Rb2GaCl7 (P21/m) was studied in HSE06, of the electrons alone, at long wavelengths, where its Δn equals 0.246 and its index of refraction equals 1.565.
Sr2SnI6 (R-3m) was studied in r2SCAN, of the electrons alone, where its Δn equals 0.227 and its index of refraction equals 2.050.
ordered Ga0.5Al0.5F3 (C2/m) was studied in r2SCAN, of the electrons alone, at long wavelengths, where its Δn equals 0.009 and its index of refraction equals 1.386.
double perovskite barium zinc tungstate was studied in HSE06, of the electrons alone, at long wavelengths, where its Δn equals 0.000 and its index of refraction equals 2.080.
HgAl2S4 (I-4) was studied in r2SCAN, of the electrons alone, at long wavelengths, where its Δn equals 0.083 and its index of refraction equals 2.307.